[PBEsol (partly with r2SCAN force constants) + T-matrix and Boltzmann transport] diamond-cubic Ge (space group Fd-3m), Cu on Ge's site, charge -3, no free-carrier scattering, 1e20 defects/cm³ (remark: the same calculation in r2SCAN missed its lab check on dopants that give free carriers; from a small supercell, whose images affect the defect strongly; the host's gap nearly or wholly closes in this functional; sensitive to a small gap between the defect's levels): mean phonon-defect scattering rate from the mass change alone (0.5 THz) = 0.00022 ns⁻¹, mean phonon-defect scattering rate from the mass change alone (1 THz) = 0.0041 ns⁻¹, mean phonon-defect scattering rate from the mass change alone (1.5 THz) = 0.036 ns⁻¹, mean phonon-defect scattering rate from the mass change alone (2 THz) = 0.29 ns⁻¹, mean phonon-defect scattering rate from the mass change alone (3 THz) = 0.62 ns⁻¹, mean phonon-defect scattering rate from the mass change alone (4 THz) = 0.14 ns⁻¹
[HSE06 (partly with r2SCAN force constants) + T-matrix and Boltzmann transport] magnesia (MgO), As(Mg), [defect] = 1×10²⁰ cm⁻³, q = +1, ignoring scattering from mobile carriers (remark: the same calculation in r2SCAN missed its lab check on dopants that give free carriers): mean phonon-defect scattering rate from the mass change alone (2 THz) = 0.51 ns⁻¹, mean phonon-defect scattering rate from the mass change alone (3 THz) = 4.1 ns⁻¹, mean phonon-defect scattering rate from the mass change alone (4 THz) = 29 ns⁻¹, mean phonon-defect scattering rate from the mass change alone (6 THz) = 160 ns⁻¹, mean phonon-defect scattering rate from the mass change alone (8 THz) = 34 ns⁻¹, mean phonon-defect scattering rate from the mass change alone (12 THz) = 20 ns⁻¹
[HSE06 (partly with r2SCAN force constants) + T-matrix and Boltzmann transport] indium(III) phosphide (InP), Li(In), [defect] = 1×10²⁰ cm⁻³, q = -2, ignoring scattering from mobile carriers (remark: the same calculation in r2SCAN missed its lab check on dopants that give free carriers; the change in the bonds probably reaches beyond the atoms calculated): mean phonon-defect scattering rate from the mass change alone (0.5 THz) = 0.038 ns⁻¹, mean phonon-defect scattering rate from the mass change alone (1 THz) = 0.64 ns⁻¹, mean phonon-defect scattering rate from the mass change alone (1.5 THz) = 3.7 ns⁻¹, mean phonon-defect scattering rate from the mass change alone (2 THz) = 14 ns⁻¹, mean phonon-defect scattering rate from the mass change alone (3 THz) = 71 ns⁻¹
[HSE06 (partly with r2SCAN force constants) + T-matrix and Boltzmann transport] aluminum nitride (AlN), Sn(Al), [defect] = 1×10²⁰ cm⁻³, q = +1, ignoring scattering from mobile carriers (remark: the same calculation in r2SCAN missed its lab check on dopants that give free carriers): mean phonon-defect scattering rate from the mass change alone (2 THz) = 1.9 ns⁻¹, mean phonon-defect scattering rate from the mass change alone (3 THz) = 17 ns⁻¹, mean phonon-defect scattering rate from the mass change alone (4 THz) = 160 ns⁻¹, mean phonon-defect scattering rate from the mass change alone (6 THz) = 140 ns⁻¹, mean phonon-defect scattering rate from the mass change alone (8 THz) = 59 ns⁻¹, mean phonon-defect scattering rate from the mass change alone (12 THz) = 69 ns⁻¹
[r2SCAN + T-matrix and Boltzmann transport] monoclinic gallia, Cr(Ga), Ga_oct site, q = 0, total spin moment 3 μB per defect, 1×10²⁰ defects cm⁻³ (remark: this method missed its lab check; leaves out scattering by the defect's spin or reorientation; the longest shear waves are probably too slow): mean phonon-defect scattering rate from the mass change alone (1 THz) = 0.0051 ns⁻¹
[HSE06 (partly with r2SCAN force constants) + T-matrix and Boltzmann transport] 4H-silicon carbide (space group P63mc, hexagonal), Fe(C), 4H host, 1×10²⁰ cm⁻³ of uncharged defects, Fe shifted off the k-type C site, akin to an interstitial next to a vacancy (remark: the same calculation in r2SCAN missed its lab check; from a small supercell, whose images affect the defect strongly): mean phonon-defect scattering rate from the mass change alone (2 THz) = 0.19 ns⁻¹, mean phonon-defect scattering rate from the mass change alone (3 THz) = 1.1 ns⁻¹, mean phonon-defect scattering rate from the mass change alone (4 THz) = 4.7 ns⁻¹, mean phonon-defect scattering rate from the mass change alone (6 THz) = 61 ns⁻¹, mean phonon-defect scattering rate from the mass change alone (8 THz) = 120 ns⁻¹, mean phonon-defect scattering rate from the mass change alone (12 THz) = 49 ns⁻¹
[HSE06 (partly with r2SCAN force constants) + T-matrix and Boltzmann transport] monoclinic HfO2 (space group P21/c), Sn on Hf's site, neutral, 1e20 defects/cm³ (remark: the same calculation in r2SCAN missed its lab check; the host's anharmonic force constants fit less well than usual): mean phonon-defect scattering rate from the mass change alone (1.5 THz) = 0.13 ns⁻¹, mean phonon-defect scattering rate from the mass change alone (2 THz) = 0.46 ns⁻¹, mean phonon-defect scattering rate from the mass change alone (3 THz) = 3.5 ns⁻¹, mean phonon-defect scattering rate from the mass change alone (4 THz) = 15 ns⁻¹, mean phonon-defect scattering rate from the mass change alone (6 THz) = 23 ns⁻¹, mean phonon-defect scattering rate from the mass change alone (8 THz) = 33 ns⁻¹
[HSE06 (partly with r2SCAN force constants) + T-matrix and Boltzmann transport] gallium(III) arsenide (GaAs), Sb(Ga), charge state +1, 1 unpaired electron, free-carrier scattering neglected, defect concentration 1 × 10²⁰ cm⁻³ (remark: the same calculation in r2SCAN missed its lab check on dopants that give free carriers; leaves out scattering by the defect's spin or reorientation; from a small supercell, whose images affect the defect strongly): mean phonon-defect scattering rate from the mass change alone (0.5 THz) = 0.0061 ns⁻¹, mean phonon-defect scattering rate from the mass change alone (1 THz) = 0.13 ns⁻¹, mean phonon-defect scattering rate from the mass change alone (1.5 THz) = 1.4 ns⁻¹, mean phonon-defect scattering rate from the mass change alone (2 THz) = 15 ns⁻¹, mean phonon-defect scattering rate from the mass change alone (3 THz) = 11 ns⁻¹, mean phonon-defect scattering rate from the mass change alone (4 THz) = 2.3 ns⁻¹